Computed values

We ran DFT (PBEsol) on P on the Ge site (site 4 of 4) in C1 Ge4 Si5 (P1, No. 1) (1 in 12) (remark: doubtful: this method may have relaxed the cell to another structure than the given one) and found that its substitution energy E_sub is -0.07 eV.
When Zn on the Cu site in Cu2 Mg1 Pd9 (P4/mmm, No. 123) (1 in 8) is calculated with PET-OMAD-S (machine-learned potential), the substitution energy E_sub is -1.03 eV.
We ran r2SCAN-L on Cu substituting for Au in Au3Ag3Al2 (P-62m) (1 in 9) (remark: doubtful: it includes the strain energy of another functional's geometry) and found that its substitution energy E_sub is 0.36 eV.
We ran DFT (PBEsol) on Cd on the Mg site in La1 Mg1 Y1 (I4mm, No. 107) (1 in 9) and found that its substitution energy E_sub is -0.48 eV.
When Ti substituting for Si in Si (Ia-3) (1 in 64) is calculated with r2SCAN meta-GGA, the substitution energy E_sub is 0.87 eV.
When Ga substituting for Si in V4SiSb2 (C2/c) (1 in 4) is calculated with HSE06 hybrid DFT, the substitution energy E_sub is 1.31 eV.
We ran optPBE-vdW on In on the Zn site in Sc2ZnO4 spinel (1 in 4) and found that its substitution energy E_sub is 1.37 eV.
We ran DFT (PBEsol) on La on the vanadium site in scheelite-type scandium vanadate (I41/a, No. 88) (1 in 8) and found that its substitution energy E_sub is 3.27 eV.